Computed values

compound  symmetry  theory  result
PbHf2N3  P-3m1  r2SCAN+rVV10  magnetic moment 0.00 μB per atom
double perovskite caesium silver indium bromide  -  r2SCAN meta-GGA  electronic permittivity 4.14